DFT results

Crystal	Space group	Functional	E_f [eV per atom]
BaMgPb	No. 129	r2SCAN+rVV10	-0.65